LAK run on Co₂ZrP₂ [P-3m1], +2% uniaxial strain along [11-20] finished: DOS within ~0.2 eV of E_F = 0.812 states/eV per atom
PET-OMat-S (machine-learned potential) run on Cd₈S₃SeTe₄ [P3m1] finished: bulk modulus K = 41 GPa
GGA-PBEsol run on Mo₂Ti [Fmmm] finished: shear sound speed (polycrystalline) = 3.095 km s⁻¹, Debye temperature from elastic wave velocities = 415.2 K
DFT-LDA run on AlZrSc₂N [P4/mmm] finished: DOS within ~0.2 eV of E_F = 0.472 states/eV per atom
DFT-LDA run on Pb₂CdMgP₄ [I-4] finished: cell volume per atom = 25.4 Å^3/atom
SOGGA run on NbMoCo6 [P4/mmm] finished: magnetic moment = 0.42 μ_B/atom
PET-MAD-S 1.6 (machine-learned potential) run on Mg₂Ca₂AsTe₂Cl [Imm2] finished: cell volume per atom = 27.2 Å^3/atom
GGA-PBEsol run on W2RhAl [I4/mmm] finished: density = 14.06 g cm⁻³, avg. NN distance r_NN = 2.610 Å, cell length a = 3.691 Å, lattice parameter c = 8.629 Å, ⟨d⟩ from the Al site to its 12 NNs = 2.762 Å
r2SCAN meta-GGA run on V2AuCu [P4/mmm] finished: density = 10.92 g cm⁻³, avg. NN distance r_NN = 2.610 Å, cell length a = 2.636 Å, lattice parameter c = 7.931 Å, ⟨d⟩ from the Au site to its 12 NNs = 2.776 Å
PET-OMat-S (machine-learned potential) run on RhRuZrMg [F-43m] (remark: without LO-TO splitting) finished: highest Γ-point phonon frequency = 295 cm^-1
r2SCAN meta-GGA run on Ca2HfZrP4 [P2/m] finished: DOS within ~0.2 eV of E_F = 0.103 states/eV per atom, G_VRH = 60.42 GPa, Hill-averaged Young's modulus = 147.1 GPa, Poisson's ratio (Voigt–Reuss–Hill average) = 0.217, polycrystalline longitudinal sound velocity = 5.993 km s⁻¹, shear sound speed (polycrystalline) = 3.602 km s⁻¹
r2SCAN meta-GGA run on NiIrZrLi [F-43m] finished: E_f = -0.45 eV/atom
r2SCAN meta-GGA run on BiAlO₃ [C2/m] finished: cell volume per atom = 12.2 Å^3/atom
r2SCAN meta-GGA run on KBC [P-6m2] (remark: doubtful) finished: reciprocal of the direction-averaged inverse hole effective mass = 0.439 mₑ
vdW-DF-cx run on AlTa₅ [Cmmm] finished: cell volume per atom = 17.5 Å^3/atom
GGA-PBEsol run on AgLiTe [Cmme] finished: cell volume per atom = 26.3 Å^3/atom
GGA-PBEsol run on W₄Zn₃CdO₁₆ [P2] (remark: without LO-TO splitting) finished: highest Γ-point phonon frequency = 879 cm^-1
r2SCAN meta-GGA run on SnZn₂AuCa [I4mm] finished: lowest Γ-point phonon frequency excluding acoustic modes (imaginary reported as negative) = 44.28 cm^-1
GGA-PBEsol run on RhNbSb [F-43m] finished: bulk modulus K = 172 GPa
PET-OMAD-S (machine-learned potential) run on Zn3STe2 [P63mc] finished: elastic constant C44 = 21.31 GPa, Poisson's ratio (Voigt–Reuss–Hill average) = 0.297, polycrystalline longitudinal sound velocity = 4.088 km s⁻¹, shear sound speed (polycrystalline) = 2.196 km s⁻¹, Debye temperature from elastic wave velocities = 249.6 K
r2SCAN meta-GGA run on BeCd2Se3 [P3m1] finished: cell volume per atom = 24.8 Å^3/atom
PET-OMat-S (machine-learned potential) run on InGa3P2Sb2 [P3m1], +3% biaxial strain in the (0001) plane, other dimensions held (remark: without LO-TO splitting) finished: highest Γ-point phonon frequency = 315 cm^-1
HISS run on SnSi4Ge2C [Cm] finished: cell volume per atom = 18.9 Å^3/atom
TASK run on Na2LaO6I [R-3] finished: reciprocal of the direction-averaged inverse hole effective mass = 2.147 mₑ
DFT-LDA run on AlAgTa₂ [I4/mmm] finished: DOS within ~0.2 eV of E_F = 0.645 states/eV per atom
MACE-MPA-0 (machine-learned potential) run on PtCa₂O₄ [Cmmm] finished: E_f = -2.19 eV/atom
GGA-PBEsol run on Ti₂Ta [Cmmm] finished: lowest Γ-point phonon frequency excluding acoustic modes (imaginary reported as negative) = -88.38 cm^-1
PET-OMAD-S+D3(BJ) (machine-learned potential) run on AlInSc₂N₄ [C2/m] (remark: without LO-TO splitting) finished: highest Γ-point phonon frequency = 666 cm^-1
HSE06 hybrid DFT run on NaKS [P4/nmm] finished: theoretical E_gap = 3.52 eV
AM05 run on NiRu₂W [P4/mmm] finished: theoretical E_gap = 0.00 eV
r2SCAN meta-GGA run on CdMgRb₂F₆ [Fm-3m], +1.5% biaxial strain in the (001) plane (remark: without LO-TO splitting) finished: highest Γ-point phonon frequency = 484 cm^-1
r2SCAN+SOC run on Hf₂Si [I4/mcm], +2% uniaxial strain along [110] finished: theoretical E_gap = 0.00 eV